{"formula": "heavily germanium-doped AlAs (F-43m, 1.4×10²¹ dopant atoms/cm³ on 6.25% of the arsenic sites)", "case": "periodic neutral impurities, r2SCAN lattice of the undoped host, spin-orbit coupling neglected", "xc": "LAK on r2SCAN geometries", "remark": "not checked against measurements", "dopant scattering potential for holes (rms matrix element times cell volume, between states 0.78 Å⁻¹ apart and 0.18 eV from the band edge) [eV Å³]": 140}
{"formula": "BN in the cubic F-43m structure with 6.25% of the B atoms replaced by Mg (5.3×10²¹ cm⁻³)", "case": "periodic neutral impurities, r2SCAN lattice of the undoped host, spin-orbit coupling neglected", "xc": "LAK on r2SCAN geometries", "remark": "not checked against measurements", "dopant scattering potential for holes (rms matrix element times cell volume, between states 1.23 Å⁻¹ apart and 0.47 eV from the band edge) [eV Å³]": 63}
{"formula": "AlAs (F-43m) at a substitutional Ge doping level of 6.8×10²⁰ cm⁻³ (As-site dopant fraction x = 3.12%)", "case": "periodic neutral impurities, r2SCAN lattice of the undoped host, spin-orbit coupling neglected", "xc": "TASK on r2SCAN geometries", "remark": "not checked against measurements", "dopant scattering potential for holes (rms matrix element times cell volume, between states 0.55 Å⁻¹ apart and 0.17 eV from the band edge) [eV Å³]": 130}
{"formula": "Si3Ge (P-4m2) with Ga on 0.694% of the Si sites (2.5×10²⁰ cm⁻³)", "case": "ordered alloy, periodic array of neutral dopants, site beside 2 Si and 2 Ge, at the undoped r2SCAN lattice, site symmetry mm2, no spin-orbit coupling", "xc": "r2SCAN meta-GGA", "remark": "not checked against measurements; another form is close in energy, and other methods may prefer it", "dopant scattering potential for holes (rms matrix element times cell volume, between states 0.40 Å⁻¹ apart and 0.08 eV from the band edge) [eV Å³]": 200}